Computed values

When trigonal Na2BaMg(PO4)2 (10-10) (space group No. 147) (outermost layer half a plane of BaMg, subsurface O) is calculated with DFT-r2SCAN, the specific surface energy is 1.06 J m-2. When Sb on Ge's site in Ag2CdGeS4 (space group Pmn21) is calculated with r²SCAN with HSE06 band edges, the zero-phonon transition energy for hole capture by the q = 0 defect is 1.15 eV, the Franck–Condon relaxation energy on hole trapping by the 0 charge state is 0.45 eV, the average phonon energy for hole capture in charge state 0 is 31 meV, the lower limit on the Huang–Rhys factor for hole capture by a center of charge 0 is 14.5, the classical hole capture barrier (q = 0) is 0.27 eV and the luminescence peak if a centre of charge 0 captures a hole radiatively is 0.70 eV. We ran DFT-r2SCAN on the (100) surface of SnSiF6 (space group Fm-3m) (ending in F over SnSiF4) and found that its specific surface energy is 0.11 J m-2. When Ti on Al's site in Al2SiO5 (space group Pnnm) (site 4e at 0 0 0.24) is calculated with r²SCAN with HSE06 band edges, the emission FWHM at room temperature for hole capture in charge state 0 is 0.80 eV. We ran r²SCAN+rVV10 with HSE06 band edges on F at the S position (F_S) in orthorhombic CsSmSiS4 (space group No. 19) (4a site (0.05, 0.51, 0.09), most favorable growth conditions for the defect) and found that its defect formation enthalpy with the Fermi energy at midgap is 0.84 eV. When C at the As position (C_As) in orthorhombic ZnSiAsP (space group No. 24) (growth conditions giving the lowest defect formation energy) is calculated with r²SCAN with HSE06 band edges, the formation energy at the VBM for charge state 0 is 2.46 eV and the formation energy at the VBM for charge state -1 is 2.50 eV. We ran DFT-r2SCAN on tetragonal CaNiGe (001) (space group No. 129) (outermost layer Ca, subsurface Ge) and found that its work function is 2.13 eV. When rhombohedral La3SnO6 (10-11) (space group No. 148) (outermost layer half a plane of Sn, subsurface O, from the bulk band edges) is calculated with DFT-HSE06, the EA is 0.92 eV. When F at the O position (F_O) in trigonal SrSnTeO6 (space group No. 149) is calculated with DFT-HSE06, the E(0/+) - E_VBM is 3.47 eV, the donor ionization energy (0/+) is 1.13 eV, the acceptor ionization energy (-/0) is 3.53 eV and the E_CBM - E(-/0) is 1.06 eV. We ran DFT-HSE06 on the (101) surface of Hf2Pt2InSb (space group I-42d) (ending in half a plane of Pt over HfSb, from the bulk band edges) and found that its EA is 3.25 eV. We ran DFT-HSE06 on a Ge vacancy adjacent to C at the Si position (V_Ge–C_Si) in zinc blende Si0.5Ge0.5 (ordered alloy phase) (remark: C_Si–v_Ge(-2) can rearrange into a lower defect; C_Si(0) can rearrange into a lower defect; v_Ge(-2) can rearrange into a lower defect) and found that its pair binding energy (C_Si^{0} + V_Ge^{2-} ⇌ (C_Si–V_Ge)^{2-}, energy cost of separating the pair) is 0.34 eV. When Sb at the Ge position (Sb_Ge) in tetragonal Li2SrGeS4 (space group No. 121) is calculated with DFT-HSE06, the E(0/+) - E_VBM is 2.28 eV, the donor ionization energy (0/+) is 0.97 eV, the acceptor ionization energy (-/0) is 2.58 eV and the E_CBM - E(-/0) is 0.66 eV.